Calculated properties

According to DFT-r2SCAN, IrCuGa4 (I422) has a ρ_calc of 9.621 g/cm³, an average nearest-neighbor distance ⟨d_NN⟩ of 2.579 Å, a cell parameter a of 6.057 Å, a unit-cell edge length c of 5.030 Å and a mean Ga-site bond distance (CN = 15) of 2.974 Å.
At the DFT-PBEsol level, KCdGaTe3 (P1) shows a ρ_calc of 4.470 g/cm³, an average nearest-neighbor distance ⟨d_NN⟩ of 2.762 Å, a cell parameter a of 4.454 Å, a lattice parameter b of 7.210 Å, a unit-cell edge length c of 8.056 Å and a mean K-site bond distance (CN = 4) of 3.372 Å.
At the DFT-r2SCAN level, Zr2Ru3In (P4/mmm) shows a ρ_calc of 9.765 g/cm³, an average nearest-neighbor distance ⟨d_NN⟩ of 2.784 Å, a cell parameter a of 3.256 Å, a unit-cell edge length c of 9.630 Å and a mean Zr-site bond distance (CN = 8) of 2.798 Å.
At the DFT-r2SCAN level, HgInSe (P-6m2) shows a ρ_calc of 6.642 g/cm³, an average nearest-neighbor distance ⟨d_NN⟩ of 2.865 Å, a cell parameter a of 4.000 Å and a mean In-site bond distance (CN = 4) of 2.678 Å.